{"compound": "SnHgSe₂", "space_group": "Cm", "system": "freestanding sheet, 4-layer", "method": "HSE06@PBE", "ionization potential [eV]": 5.8}
{"compound": "MgZnCl₄", "space_group": "C2/m", "system": "freestanding sheet, thickness 1 layer", "method": "PBE+D3(BJ)", "ionization potential [eV]": 7.9}
{"compound": "CuSb4AlTe8", "space_group": "C2/m", "system": "sheet, 1 layer", "method": "LDA", "ionization potential [eV]": 4.7}
{"compound": "(110)-oriented zinc-blende gallium nitride surface", "space_group": "F4̄3m", "system": "thickness t = 4.8 Å", "method": "PBE", "ionization potential [eV]": 5.5, "observed": "GaN (P63mc): ionisation energy = 7.5 eV (p-type; sum of electron affinity and band gap)"}
{"compound": "pilsenite (Bi₄Te₃)", "system": "(112̄0) face, thickness t = 8.9 Å", "method": "PBE", "ionization potential [eV]": 4.2}
{"compound": "(100)-oriented AlB₂N₃ surface", "space_group": "Imm2", "system": "thickness t = 8.2 Å", "method": "PBE", "ionization potential [eV]": 5.6}
{"compound": "(0001)-oriented 4H-germanium surface", "system": "13.3 Å thick hydrogen-passivated film", "method": "r²SCAN", "ionization potential [eV]": 4.5}
{"compound": "bismuth telluride (Bi₂Te₃)", "space_group": "R3̄m", "system": "freestanding sheet, 2-layer", "method": "r2SCAN+D4", "ionization potential [eV]": 5.3, "observed": "Bi2Te3 (R-3m): ionisation energy = 5.3 eV (photoemission threshold)"}